Computed values

According to GGA-PBEsol, a Mn dopant on an Al site (Mn_Al) in 2H-aluminum nitride (charge -1, 5 unpaired electrons) has a Mn self-force constant along the softest principal axis of 12.0 eV/Å², an on-site force constant of Mn along the intermediate principal axis of 12.2 eV/Å² and an on-site force constant of Mn along the stiffest direction of 12.2 eV/Å².
At the r2SCAN-D4//ωB97X-D3(BJ) level, the reactant complex for gas-phase oxidative addition of CH3CH2I to RhCl(CO) to give Rh(C2H5)ClI(CO) (triplet) (remark: not checked against measurements) shows an enthalpy change from the free reactants at 298 K of -79.3 kJ mol⁻¹.
At the r²SCAN level, an In atom (bonded to 5 O; to 6 O without the defect; 2.66 Å from the defect) at an O vacancy (charge +2; the missing O was bonded to 2 In and 2 Zn; nearest metals In at 2.4 Å, Zn at 2.4 Å, Zn at 2.5 Å, In at 2.7 Å and Ga at 3.4 Å) in low-density a-InGaZnO4 model with ρ = 5.24 g·cm⁻³ (remark: not checked against measurements; a learned potential made the glass; without the cell's charged background, about 0.2 eV higher per unit of positive charge; with the core hole its sign may differ) shows a ΔEB(In 1s, initial state) with respect to the pristine-film In average of 0.52 eV and an In 1s BE shift (initial state only, same atom, defective minus pristine) of 0.49 eV.
According to DD-r2SCAN, P on Si's site next to a vacancy of O in α-quartz SiO2 [P3221] (net spin 1 μB at charge 0 and 0 μB at charge -1, in a metastable form at charge -1) (remark: such barriers missed their lab check, and real ones can be far lower) has a height of the crossing point above the initial-state minimum in the configuration coordinate diagram, electron capture at q = 0 of 0.13 eV and a ΔEb for e⁻ capture (Marcus), initial charge state 0 of 0.16 eV.